First-principles data

A (10-1) slab of Sr3IrO6 [P21/c, No. 14] (terminated by O over O, from the bulk band edges) was studied in HSE, where its valence band maximum below the vacuum level equals 6.1 eV. A (10-1) slab of Ba2ZnSbP [P21/m, No. 11] (terminated by Sb over Ba, from the bulk band edges) was studied in HSE, where its valence band maximum below the vacuum level equals 3.3 eV. A (010) slab of Sr2PbO4 [Pbam, No. 55] (terminated by O over Pb, from the bulk band edges) was studied in r²SCAN, where its valence band maximum below the vacuum level equals 6.7 eV. A (11-20) slab of Mn3WO6 [R-3, No. 148] (terminated by a half-occupied layer of Mn over 2 O, from the bulk band edges) was studied in HSE, where its valence band maximum below the vacuum level equals 4.8 eV. A (001) slab of BeSnAsP [Cc, No. 9] (terminated by a half-occupied layer of AsP over BeSn, from the bulk band edges) was studied in r²SCAN, where its valence band maximum below the vacuum level equals 5.3 eV. A (001) slab of Ge(SO3)2 [P21/c, No. 14] (terminated by a half-occupied layer of O over S, O, O, Ge, O, O, S and 2 O, from the bulk band edges) was studied in HSE, where its valence band maximum below the vacuum level equals 9.7 eV. Within r2SCAN+rVV10, a (100) slab of K2AgBi [Cmcm, No. 63] (terminated by K over AgBi, from the bulk band edges) is found to have a valence band maximum below the vacuum level of 2.3 eV. Within HSE, a (110) slab of Ag2HgSnSeS3 [Cm, No. 8] (terminated by a half-occupied layer of Hg over S, from the bulk band edges) is found to have a valence band maximum below the vacuum level of 6.0 eV. A (110) slab of KZn(HPO4)(H2PO4)·H2O [P-1, No. 2] (terminated by H (out of HO) over H (out of HO), O (out of HO), K, O (out of HO) and H2PO, from the bulk band edges) was studied in r²SCAN, where its valence band maximum below the vacuum level equals 5.8 eV. A (001) slab of SrAu2P4 [Fddd, No. 70] (terminated by a half-occupied layer of Sr over AuP2, from the bulk band edges) was studied in HSE, where its valence band maximum below the vacuum level equals 2.9 eV. A (10-1) slab of CsCeF5 [P21/c, No. 14] (terminated by 3 F over 2 F, F, CsCeF3, Cs2Ce2F2, CsCeF3, F, 2 F and 2 F, from the bulk band edges) was studied in HSE, where its valence band maximum below the vacuum level equals 9.7 eV. A (010) slab of KVO3 [Pbcm, No. 57] (terminated by O over K, from the bulk band edges) was studied in HSE, where its valence band maximum below the vacuum level equals 7.8 eV.